Simulation summary

bixbyite In2O3, vacancy-silicon pair (V(In)–Si(In)), q = -2, point group C1 / HSE06 at r2SCAN's lattice / mean distance from Si to 4 O neighbours (for the defect's Si) 1.662 Å